tetragonal ordered Cd0.5Zn0.5S (P-4m2), under biaxial strain of +1.6% in the (110) plane, other dimensions fixed
functional: HSE06@PBE
calculated E_gap: 2.3 eV

tetragonal ZnPd2Au5 (I4/mmm)
functional: DFT (PBEsol)
calculated E_gap: 0.0 eV